First-principles data

| compound | system | functional | remark | segregation energy from the film's middle (negative if favorable) [eV per Al] |
|---|---|---|---|---|
| freestanding HfO2 membrane with (101) faces and 6 cation layers, derived from the tetragonal P42/nmc polymorph | indexed on a 3.6 × 3.6 × 5.2 Å cell, with 2 H2O taken up on each face, doped with 2 Al for Hf and 1 O vacancy per 45 Å² cell, dopants in the outermost cation layer at the face with the lower vacuum level before doping | LDA on r²SCAN+rVV10 geometries | the same calculation in r2SCAN+rVV10 missed its lab check; includes the doped film's leaving its phase | -0.292 |